Q: What does LDA give for SrAg2Al2(100) surface in I4/mmm (slab thickness = 8.7 Å)?
A: The vacuum work function is 3.7 eV.

Task: estimate the HSE06 result for ScAl2Si(100) surface in I-4m2 (slab thickness = 7.7 Å).
Answer: vacuum work function 3.8 eV

Q: What does PBEsol give for ReB2-type ruthenium diboride(10-10) surface in P63/mmc (slab thickness = 10.0 Å)?
A: The vacuum work function is 5.1 eV.

Q: What does r²SCAN give for the (11-20) surface of Be2Zr in P6/mmm (9.5 Å film)?
A: The vacuum work function is 3.9 eV.

Q: What does HSE06 give for a film with its surfaces parallel to the (110) planes of TiRu2Ni3Al4 (ca. 8 Å thick, outermost aluminum exchanged for silicon)?
A: The vacuum work function is 4.7 eV.

Task: estimate the BEEF-vdW result for TaRu2In(110) surface in Fm-3m (slab thickness = 8.9 Å).
Answer: vacuum work function 4.6 eV

Task: estimate the HSE06 result for Sc4Ir2Rh(0001) surface in R-3m (slab thickness = 21.9 Å).
Answer: vacuum work function 2.9 eV

Q: What does r²SCAN give for a film with its surfaces parallel to the (110) planes of IrNiCuAl (~8 Å thick)?
A: The vacuum work function is 4.9 eV.

Task: estimate the MGGAC result for the (11-20) surface of Pd2AsTe in P-6m2 (6.0 Å film).
Answer: vacuum work function 5.1 eV

Task: estimate the r²SCAN result for SrAu2Ge2(110) surface in P4/nmm (slab thickness = 6.7 Å).
Answer: vacuum work function 3.9 eV

Task: estimate the mBEEF result for Pd2Au2Al(101) surface in I4/mmm (slab thickness = 8.6 Å).
Answer: vacuum work function 4.6 eV

Q: What does HSEsol give for Sr2IrN2(001) surface in I4/mmm (slab thickness = 12.4 Å)?
A: The vacuum work function is 1.4 eV.

Task: estimate the r²SCAN result for ZrTiAs2(11-20) surface in P63mc (slab thickness = 5.5 Å).
Answer: vacuum work function 4.2 eV

Task: estimate the optB88-vdW result for a film with its surfaces parallel to the (100) planes of NbPt (ca. 9 Å thick, outermost niobium exchanged for tantalum).
Answer: vacuum work function 5.1 eV

Task: estimate the r²SCAN+rVV10 result for a 2D sheet of H2CoO2 in P-3m1 (3-layer).
Answer: vacuum work function 1.8 eV

Task: estimate the HSE06 result for Au8InSn2(100) surface in C2/m (slab thickness = 7.4 Å).
Answer: vacuum work function 4.5 eV